{"formula": "SiCl4* on Si-terminated PtSi(011) (setting with b < a < c)", "xc": "rev-vdW-DF2", "remark": "this method missed its lab check", "adsorption energy E_ads (negative = bound) [eV]": -0.39, "reaction energy to form it from the gases HCl, SiH4 and H2 [eV]": -3.54}
{"formula": "SiMe3(OEt) adsorbed on bare Co(0001)", "case": "molecularly adsorbed at 0.68 per nm²", "xc": "r2SCAN+rVV10", "remark": "this method missed its lab check", "adsorption energy (negative if bound) [eV]": -0.92}
{"formula": "cyclic adsorbate cyclo[CH(CH3)CH2CH2CH2CH2CH2] on a Mo(110) slab", "xc": "r2SCAN+rVV10//rev-vdW-DF2", "remark": "the same calculation in rev-vdW-DF2 missed its lab check", "adsorption energy E_ads (negative = bound) [eV]": -0.88, "energy of formation from CH4(g) and H2(g) [eV]": 4.09}
{"formula": "AlMe2Cl adsorbed on bare bixbyite In2O3(111)", "case": "molecularly adsorbed at 0.56 per nm²", "xc": "HSE06-D3//r2SCAN+rVV10", "remark": "not checked against measurements; counts from the monomer, though the vapour can be largely dimers", "adsorption energy (negative if bound) [eV]": -3.19}
{"formula": "CHF3 adsorbed on α-cristobalite SiO2(101) with 4.9 Si-CH3 per nm²", "case": "coverage 0.61 per nm², intact", "xc": "HSE06-D3//r2SCAN+rVV10", "remark": "not checked against measurements", "adsorption energy (negative if bound) [eV]": -0.24}
{"formula": "AlH(CH3)Cl(ads) on RuAl(100) with Al termination", "xc": "optB88-vdW//rev-vdW-DF2", "remark": "the same calculation in rev-vdW-DF2 missed its lab check", "adsorption energy E_ads (negative = bound) [eV]": -2.30, "formation energy relative to Al(s), CH4(g), HCl(g) and H2(g) [eV]": -2.53}
{"formula": "octafluorocyclobutane adsorbed on Si(111), with one H on each top Si atom", "case": "molecularly adsorbed at 0.87 per nm²", "xc": "r2SCAN+rVV10", "remark": "not checked against measurements", "adsorption energy (negative if bound) [eV]": -0.23}
{"formula": "NO adsorbed on W(110)", "xc": "optB88-vdW//rev-vdW-DF2", "remark": "the same calculation in rev-vdW-DF2 missed its lab check; some starts fell apart, so it may be short-lived", "adsorption energy E_ads (negative = bound) [eV]": -3.73, "reaction energy to form it from the gases NH3, H2O and H2 [eV]": 0.36}
{"formula": "CH3CCH adsorbed on Si-terminated hexagonal MoSi2(10-11)", "xc": "rev-vdW-DF2", "remark": "this method missed its lab check", "adsorption energy E_ads (negative = bound) [eV]": -2.63, "energy of formation from CH4(g) and H2(g) [eV]": 2.21}
{"formula": "atomic Cl adsorbed on clean Ge(100)-p(2×2) with buckled dimers", "case": "surface coverage 0.78 /nm²", "xc": "ωB97M-V//r2SCAN+rVV10", "remark": "the same calculation in r2SCAN+rVV10 missed its lab check", "adsorption energy (negative if bound) [eV]": -3.32, "adsorption energy using one-half the total energy of free Cl2 as the zero [eV]": -2.07}
{"formula": "HBr on the bare (101) surface of anatase TiO2", "case": "molecularly adsorbed at 0.86 per nm²", "xc": "rev-vdW-DF2//r2SCAN+rVV10", "remark": "not checked against measurements; at best metastable, as a reacted form is lower in r2SCAN+rVV10", "adsorption energy (negative if bound) [eV]": -0.35}
{"formula": "iPr-dad adsorbed on Si-terminated CoSi2(111)", "case": "iPr-dad: 1,4-diisopropyl-1,4-diazabutadiene", "xc": "rev-vdW-DF2", "remark": "this method missed its lab check", "adsorption energy E_ads (negative = bound) [eV]": -2.54, "reaction energy to form it from the gases CH4, NH3 and H2 [eV]": 5.75}
{"formula": "BuSH adsorbed on diamond(100)-(2×1), with one H on each dimer atom", "case": "molecularly adsorbed at 0.99 per nm²", "xc": "rev-vdW-DF2//r2SCAN+rVV10", "remark": "not checked against measurements", "adsorption energy (negative if bound) [eV]": -0.42}
{"formula": "SiMe3Cl adsorbed on bare Ru(0001)", "case": "coverage 0.99 per nm², intact", "xc": "rev-vdW-DF2", "remark": "the same calculation in r2SCAN+rVV10 missed its lab check; at best metastable, as a reacted form is lower in r2SCAN+rVV10", "adsorption energy (negative if bound) [eV]": -0.70}
{"formula": "acetic acid adsorbed on TiN(111), with a full layer of O in the places of the next N", "case": "molecularly adsorbed at 1.08 per nm²", "xc": "vdW-DF2", "remark": "not checked against measurements; an idealized termination; at best metastable, as a reacted form is lower in r2SCAN+rVV10; a bond of the surface opens", "adsorption energy (negative if bound) [eV]": -1.24}
{"formula": "Ge(NMe2)4 adsorbed on hydroxylated α-Al2O3(0001), with 15.3 bridging OH per nm²", "case": "molecularly adsorbed at 0.73 per nm²", "xc": "ωB97M-V//r2SCAN+rVV10", "remark": "not checked against measurements", "adsorption energy (negative if bound) [eV]": -1.07}
{"formula": "HCN on Ni/Si-terminated NiSi(111)", "xc": "optB88-vdW//rev-vdW-DF2", "remark": "the same calculation in rev-vdW-DF2 missed its lab check", "adsorption energy E_ads (negative = bound) [eV]": -2.06, "reaction energy to form it from the gases CH4, NH3 and H2 [eV]": 1.03}
{"formula": "MoOBr on β-Mo2N(001) with both Mo and N atoms in the terminating layer", "xc": "RPBE//rev-vdW-DF2", "remark": "the same calculation in rev-vdW-DF2 missed its lab check", "adsorption energy E_ads (negative = bound) [eV]": -4.47, "formation energy relative to Mo(s), HBr(g), H2O(g) and H2(g) [eV]": -1.79}
{"formula": "SiMe2(NMe2)2 adsorbed on amorphous HfO2 with 6.7 OH per nm²", "case": "molecularly adsorbed at 0.84 per nm²", "xc": "r2SCAN+rVV10", "remark": "not checked against measurements; one small patch, and a learned potential made the glass", "adsorption energy (negative if bound) [eV]": -1.23}
{"formula": "GaEt3 adsorbed on AlN(0001), with NH2 on three in four of the top Al atoms and NH3 on the rest", "case": "molecularly adsorbed at 1.00 per nm²", "xc": "ωB97M-V//r2SCAN+rVV10", "remark": "not checked against measurements; the slab has an unscreened polarization field", "adsorption energy (negative if bound) [eV]": -0.99}
{"formula": "H2O adsorbed on GaN(10-10), with one OH on each top Ga and one H on each top N", "case": "coverage 1.01 per nm², intact", "xc": "HSE06-D3//r2SCAN+rVV10", "remark": "not checked against measurements", "adsorption energy (negative if bound) [eV]": -0.62}
{"formula": "H2O on the (0001) face of β-Si3N4 with surface densities of 6.0 nm⁻² F and 6.0 nm⁻² NH", "case": "molecularly adsorbed at 0.67 per nm²", "xc": "ωB97M-V//r2SCAN+rVV10", "remark": "not checked against measurements", "adsorption energy (negative if bound) [eV]": -0.42}
{"formula": "atomic F adsorbed on Rh(111) precovered with 6.0 N per nm²", "case": "1.01 nm² cell", "xc": "rev-vdW-DF2", "remark": "this method missed its lab check on clean surfaces; the layer has a lower arrangement that the search missed", "adsorption energy E_ads (negative = bound) [eV]": -3.54, "change in E_ads with respect to the pristine surface (positive = less strongly bound) [eV]": 0.23}
{"formula": "HF adsorbed at the bare (110) facet of In0.5Ga0.5As", "case": "molecularly adsorbed at 0.69 per nm²", "xc": "ωB97M-V//r2SCAN+rVV10", "remark": "the same calculation in r2SCAN+rVV10 missed its lab check; the alloy is an ordered stand-in", "adsorption energy (negative if bound) [eV]": -0.56}